MnPtF6 (R-3, #148) | r2SCAN+U+rVV10 | net spin moment 0.00 μB per atom